Calculated properties

r2SCAN+rVV10 gives Cs3HTe2 in P21/c, #14 a formation energy from the elements of -0.94 eV/atom. HSE06 predicts that YBiO4 in P2/c, #13 has a theoretical E_gap of 2.16 eV. r²SCAN gives Sr3AlGe2 in Pnma, #62 a crystal density of 3.96 g/cm^3, an energy above the lowest-energy combination of other phases of 47 meV/atom, an atomisation energy per atom of 3.38 eV/atom and a DOS(EF) of 0.34 per eV per atom. TASK gives MgIn2GeN4 in Pmn21, #31 a theoretical direct–fundamental bandgap difference (TASK) of 0.00 eV.